At the r2SCAN level, SnSeS(110) surface (space group Imma, No. 74) (film thickness 10.8 Å) shows an ionization potential (IP) of 6.05 eV.